First-principles data

| formula | space group | theory | result | lab value |
|---|---|---|---|---|
| TlScF4 | P4/mmm, no. 123 | DFT (r2SCAN) | a-axis length 4.016 Å; c-axis lattice parameter 6.637 Å; mass density 5.047 g cm⁻³; ⟨d_NN⟩ 2.188 Å; average bond length from Sc to its 6 closest atoms 2.003 Å | - |
| rock-salt PbSe | Fm-3m, no. 225 | HSE03 | computed minimum direct band gap 0.561 eV | smallest direct gap 0.29 eV (rocksalt, 300 K, direct) |